α-cristobalite SiO2(101) slab with single (Q3) silanols at a coverage of 4.9 nm⁻², C atom (bonded to H, 2 C and Y; one of 12 alike) of intact adsorbed Y(MeCp)3, surface coverage 0.61 nm⁻² by r2SCAN on r2SCAN+rVV10 geometries -> Bader charge of C (ground state) -0.16 e, Bader charge of C (with the core hole, counting its charge) -1.26 e, adsorbate's gain of Bader electrons with the core hole (which overstates the charge transfer) 0.06, range of the initial-state C 1s shifts over the like atoms (highest less lowest) 0.22 eV
Ru(0001), with a quarter layer of O in hcp hollows (2×2), C atom (bonded to 3 H and C; C-C 1.52 Å) of intact adsorbed SiMe3(NEt2), coverage 0.99 per nm² by r2SCAN on r2SCAN+rVV10 geometries -> Bader charge of C (ground state) 0.01 e
a-HfO2 (6.7 OH/nm²), C atom (in C8H25N4Zr; bonded to 3 H and N; one of 8 alike) of reacted Zr(NMe2)4 (turned into C8H25N4Zr (with H from the slab, on Hf and O)), surface coverage 0.84 nm⁻² by r2SCAN on r2SCAN+rVV10 geometries (remark: one small patch, and a learned potential made the glass; other products may be lower) -> Bader charge of C (ground state) 0.41 e, Bader charge of C (with the core hole, counting its charge) -0.74 e, adsorbate's gain of Bader electrons with the core hole (which overstates the charge transfer) 0.12, range of the initial-state C 1s shifts over the like atoms (highest less lowest) 0.57 eV
4H-silicon carbide, C-H pair (C_Si–H_i), 4H polytype, charge +1, on the Si site with 4 C at 1.88 to 1.89 Å, atom: C with 1 H at 1.09 Å and 3 Si at 1.85 to 1.86 Å, 1.1 Å from the defect by r2SCAN -> Bader charge of C (ground state) -2.08 e, change in the Bader charge of C (from the perfect crystal) 0.65 e
Mo(110), with half a layer of O in threefold hollows (2×1), C atom (in C4H10Ga; bonded to 3 H and C; one of 2 alike) of reacted GaEt3 (split into C4H10Ga (on O) and C2H5 (on Mo)), coverage 0.89 per nm² by r2SCAN on r2SCAN+rVV10 geometries (remark: other products may be lower; the hole is probably overscreened in this small cell) -> Bader charge of C (with the core hole, counting its charge) -1.10 e, adsorbate's gain of Bader electrons with the core hole (which overstates the charge transfer) 0.34
uncovered (0001) face of cobalt, C atom (bonded to 2 H, O and C) of intact adsorbed EtOH, surface coverage 1.19 nm⁻² by r2SCAN on r2SCAN+rVV10 geometries -> Bader charge of C (ground state) 0.48 e, Bader charge of C (with the core hole, counting its charge) -0.63 e, adsorbate's gain of Bader electrons with the core hole (which overstates the charge transfer) 0.39
pristine p(2×2)-reconstructed Si(100) with buckled dimers, C atom (bonded to 2 C and O) of intact adsorbed hexafluoroacetylacetone (enol), surface coverage 0.85 nm⁻² by r2SCAN on r2SCAN+rVV10 geometries (remark: less sure, as electrons probably drifted into a level that the hole pulls down) -> Bader charge of C (with the core hole, counting its charge) -0.52 e, adsorbate's gain of Bader electrons with the core hole (which overstates the charge transfer) 0.29
TiN(100) (clean surface), C atom (in C8H10O2Ru; bonded to 2 H, C and Ru; one of 2 alike) of the adsorbed product of the step Ru(dmbd)(CO)3 → Ru(dmbd)(CO)2* + CO* (dmbd = 2,3-dimethylbutadiene), surface coverage 0.86 nm⁻² by r2SCAN on r2SCAN+rVV10 geometries (remark: the product may have lower forms) -> Bader charge of C (ground state) -0.19 e, range of the initial-state C 1s shifts over the like atoms (highest less lowest) 0.27 eV